Computed values

AlGaAu₂S₄ in I4̄, #82, under 4.5 GPa pressure by PBE → cell volume per atom 20.4 Å3/atom
CaZn3O4 in Cm by PBEsol → cell volume per atom 13.0 Å3/atom
V₂Nb₃CN₄ in Amm2, #38, +1.5% biaxial strain parallel to (010) by PBEsol → cell volume per atom 10.1 Å3/atom
TiRuCoNi in F-43m by PBE+rVV10L → cell volume per atom 12.8 Å3/atom
ReNb₂WS₈ in Pmm2, #25, -1% biaxial strain parallel to (001) by rev-vdW-DF2 → cell volume per atom 18.0 Å3/atom
GaIn₃Te₄ in I422, #97 by r²SCAN → cell volume per atom 32.2 Å3/atom
ZnCdTe₂ in R3m, #160, +2% biaxial strain parallel to (0001) by PBE → cell volume per atom 33.7 Å3/atom
Ti₂WNbO₈ in Pm, #6, -0.5% biaxial strain parallel to (001) by PET-OMat-S (machine-learned potential) → cell volume per atom 11.5 Å3/atom